When the neutral Vac_{Ca} defect in intermetallic CaZnIn (Pnma) (24-atom cell, from the pure elements) is calculated with MACE-MPA-0 (machine-learned potential), the formation energy E_f is 2.10 eV.
We ran hybrid DFT (HSE06) on the neutral Oᵢ defect in Ge1 Mg1 O6 Sc2 (R3) (40-atom cell, from the pure elements) (remark: doubtful: it includes the strain energy of another functional's geometry) and found that its formation energy E_f is 2.04 eV.
When the neutral Vac_{Cl} defect (site 2 of 2) in KLaIn₂Cl₆ (potassium lanthanum indium chloride) (R3) (30-atom cell, from the pure elements) is calculated with DFT (r2SCAN), the formation energy E_f is 3.93 eV.
We ran PET-OMat-S (machine-learned potential) on the neutral Co_{Si} defect in Mn₂CoSi (manganese cobalt silicide) (I4/mmm) (32-atom cell, from the pure elements) and found that its formation energy E_f is 1.95 eV.